Simulation summary

At the HSE06 level, the (010) surface of Nb2VSe4 (C2/m) (3.4 Å film) (remark: not the ground state; doubtful: it includes the strain energy of another functional's geometry) shows a surface formation energy of 0.72 J/m^2. At the r²SCAN level, a TiW$_{2}$Mn(100) slab (P4/nmm) (6.5-Å-thick slab) (remark: doubtful: a missing or small moment may come from starting with too little spin, or none) shows a surface formation energy of 3.20 J/m^2. According to r2SCAN+D3(BJ), Zn₃SSeTe (100) (Imm2, no. 44) (slab thickness = 4.0 Å) has a surface formation energy of 0.44 J/m^2. At the AM05 level, the (110) surface of Cs2AgFeCl6 (Fm-3m) (10.7 Å film) (remark: not the ground state; doubtful: it includes the strain energy of another functional's geometry) shows a surface formation energy of 0.19 J/m^2. According to MACE-MPA-0 (machine-learned potential), a Ba$_{2}$SrReO$_{6}$(010) slab (C2/m) (6.0-Å-thick slab) has a surface formation energy of 0.65 J/m^2. According to GGA-PBEsol, an Y$_{6}$C$_{2}$PS$_{3}$(010) slab (C2/m) (5.6-Å-thick slab) has a surface formation energy of 2.00 J/m^2. At the r2SCAN+SOC level, the (11-20) surface of ZrAuGa (P-6m2) (4.3 Å film) shows a surface formation energy of 1.64 J/m^2. At the GAM level, the (11-20) surface of CdS (R3m) (6.2 Å film) (remark: doubtful: it includes the strain energy of another functional's geometry) shows a surface formation energy of 0.40 J/m^2. At the PET-MAD-S 1.6 (machine-learned potential) level, the (100) surface of CrP2 (C2/m) (14.1 Å film) shows a surface formation energy of 1.54 J/m^2. At the HSE06 level, the (010) surface of La3Au4Sn2 (C2/m) (7.0 Å film) (remark: doubtful: it includes the strain energy of another functional's geometry) shows a surface formation energy of 1.11 J/m^2. According to HSE03, a La$_{4}$In$_{2}$O(100) slab (I4/mmm) (4.9-Å-thick slab) (remark: doubtful: it includes the strain energy of another functional's geometry) has a surface formation energy of 0.80 J/m^2. According to r2SCAN+SOC, a VMo$_{3}$(010) slab (Immm) (8.7-Å-thick slab) has a surface formation energy of 3.02 J/m^2. According to GGA-PBEsol, a SnGe$_{2}$Se$_{2}$Te(110) slab (Cmc2$_{1}$) (17.1-Å-thick slab) has a surface formation energy of 0.15 J/m^2. According to BEEF-vdW, a pyrite LiO$_{2}$(001) slab (9.6-Å-thick slab) has a surface formation energy of -0.02 J/m^2. At the CHGNet 0.3.0 (machine-learned potential) level, a Heusler HfNi$_{2}$Al(110) slab (Fm$\bar{3}$m) (8.5-Å-thick slab) shows a surface formation energy of 1.09 J/m^2. At the r²SCAN level, the (100) surface of AgPbSeF (P4/nmm) (6.1 Å film) shows a surface formation energy of 0.53 J/m^2.